L12 ScGa<sub>3</sub> (Pm-3m), r2SCAN structure by r2SCAN + SOC => mean Fermi velocity 9.41 ×10⁵ m/s
corundum (aluminum(III) oxide), N<sub>i</sub> center, charge +2, spin 1/2, about C1 symmetry, nucleus: O with 1 N at 1.33 Å and 3 Al at 1.90 to 2.13 Å, 1.33 Å from the atom with the most spin by PBEsol on HSE06 geometries (remark: a lower, rearranged state exists) => isotropic ¹⁷O hyperfine coupling a -3.75 MHz, axial ¹⁷O hyperfine coupling b (A∥ = a + 2b) -20.3 MHz, quadrupole coupling eQVzz/h of ¹⁷O -10.4 MHz, net spin on the atom (in its Voronoi cell) 0.106 electrons
In/F co-doped SrTiO<sub>3</sub> perovskite (1 In replacing Ti and 1 F replacing O per 4 f.u.), lowest arrangement found, stress-free, space group P1, pseudocubic axes a ≤ b ≤ c by r2SCAN+rVV10 (remark: not checked against measurements) => lattice constant a 3.905 Å, lattice constant b 3.981 Å, lattice constant c 3.993 Å, volume per formula unit 62.08 Å³, mean bond angle at the anions that join octahedra 165.9 degrees, largest deviation of a cell angle from 90° 0.2 degrees
organosilicate glass (SiCOH) with CH3/Si = 2/3 (Si<sub>27</sub>C<sub>18</sub>O<sub>45</sub>H<sub>54</sub> model), reaction Si-O + HCl → Si-Cl + H-O of one molecule with one Si-O bond, at one 1.64 Å bond picked for a low product, with the attacked Si bonded to 3 O and 1 C, and the leaving O to 2 Si at an angle of 140° to the bond by transition-state theory on r2SCAN+rVV10 (remark: not checked against measurements; the glass is a bond-switching model; rough, as the saddle's unstable mode wasn't resolved; no tunnelling or back reaction) => log10 of the prefactor in s⁻¹ (including the zero-point term, 900 °C) 11.5
HBr* → Br* + H* on Al/Sc-terminated Al<sub>3</sub>Sc(111) by harmonic transition-state theory on optB88-vdW//rev-vdW-DF2 (remark: the same calculation in rev-vdW-DF2 missed its lab check on barriers; the saddle is mainly another motion than the bond's breaking) => log10 of the backward rate constant in s⁻¹ (300 °C, per site at unit coverages) -2.9, log10 of the reaction probability per collision from the gas (300 °C) 0.0
overlayer of NH<sub>2</sub> on the N-terminated (10-11) surface of ε-TaN, 1.12 nm² cell by rev-vdW-DF2 (remark: lies above a mixture of thinner and denser layers in rev-vdW-DF2) => work function (5.4 per nm²) 3.18 eV, mean Bader charge per adsorbate (5.4 per nm²) -0.55 e
B2 MgAu, r2SCAN structure by GGA-PBEsol => mean Fermi velocity 13.8 ×10⁵ m/s
α-quartz SiO<sub>2</sub>(0001) slab at a geminal hydroxyl coverage of 9.7 OH/nm², etch step (*O)2SiF2 + HCl(g) + H2O(g) → (*O)SiClF2 + *OH + H2O(g) (HCl breaking the Si-O back bond, with H2O as the proton's relay), 1.44 nm² cell by r2SCAN+rVV10 => change in the cell's outward dipole (after the step, with any gaseous product gone, from the surface before the step) 0.04 e Å
clean NiSi(010) (Pnma setting, b the shortest axis), O atom (bonded to 2 Si of the surface) of reacted NO (split into N (on Ni and Si) and O (on Si)), coverage 0.89 per nm² by RPBE ΔSCF on r2SCAN+rVV10 geometries (remark: its lab check passed, but had no case like this; the thin slab distorts; the surface is metastable, as it has a lower form; other products may be lower) => core-level O 1s binding energy (from the Fermi level, calibrated to one measured line) 530.40 eV
gallium mononitride (P6<sub>3</sub>mc), cleavage along the (10-10) plane, wurtzite structure, cut between atomic planes 1.84 Å apart, with Ga and N outermost on both sides by r²SCAN (remark: not checked against measurements) => relaxed work of separation (both faces together, in the 1×1 cell) 3.71 J/m², rigid work of separation (both faces together, unrelaxed) 4.78 J/m², peak traction (in rigid separation) 37.7 GPa, opening at the peak traction 0.45 Å, rigid work of separation per broken bond 2.47 eV
thermal ALD Rh on Rh(211), pulse sequence [RhCl(CO)<sub>2</sub>]2 → O<sub>3</sub> → H<sub>2</sub>, doses: 10 Pa for 2 s then 100 Pa for 10 s then 100 Pa for 10 s, with 5 s purges by a mean-field microkinetic model on rev-vdW-DF2 (worse than guessing on published processes) (remark: this model missed its lab check; every site acts as a step edge in the model; the model has no sink for the precursor's carbon, so any that stays limits growth; no sign that the precursor is stable; the film may be impure; by-products leave only because the model's crowding weakens their binding) => highest temperature of the ALD window (scanned from 50 to 400 °C) 200 °C
a-InGaZnO<sub>4</sub> at a low density of 5.24 g/cm³, O atom (bonded to 1 In, 1 Ga and 2 Zn; 2.80 Å from the defect) at an O vacancy (charge 0; the missing O was bonded to 1 In, 2 Ga and 1 Zn; nearest metals Zn at 1.7 Å, Ga at 1.8 Å, Ga at 1.9 Å, In at 2.5 Å and Zn at 3.7 Å) by LAK on r2SCAN geometries (remark: such values missed their lab check; a learned potential made the glass; the sign means little, as η is near 1) => quadrupole coupling C_Q of ¹⁷O -4.09 MHz
the aqueous conversion of [VF(OH)(H2O)4]⁺ (octahedral, triplet) to [VF(OH)(H2O)3]⁺ (trigonal bipyramidal, triplet), balanced by liquid water by ωB97M-V/SMD//B3LYP-D4 with no outer waters (remark: not checked against measurements) => standard Gibbs energy change at 25 °C 20.5 kJ/mol
a-WO<sub>3</sub> with 4.1 OH/nm² (W native oxide model), reaction O-H* + MoCp2H2 → O-MoH(C5H5)2* + H2 (MoCp2H2 = bis(cyclopentadienyl)dihydridomolybdenum), 1.46 nm² cell, gas at 10 Pa by transition-state theory on optB88-vdW//r2SCAN+rVV10 (remark: r2SCAN+rVV10 missed its lab check on sticking probabilities; an upper limit; from a constrained structure, not a true saddle; its electronic state is in doubt; one patch of a glass that a learned potential made; with estimated vibrations) => log10 of the rate constant of the reaction from the adsorbed state in s⁻¹ (250 °C) -10.5
the gas-phase dissociative ionization e⁻ + Sc(NH2)2 → Sc(NH2) + NH2⁺ + 2 e⁻ by ωB97M-V//ωB97X-D3(BJ) (remark: not checked against measurements) => thermochemical threshold energy at 0 K 14.90 eV
rhodium monosilicide (Pnma), free-standing [010] NW (diameter 0.58 nm), 6 atoms per repeat, as Rh3Si3 by r²SCAN => mean change in bond length on relaxing from the ideal cut -2.2 %, largest distance between nuclei across the wire 4.1 Å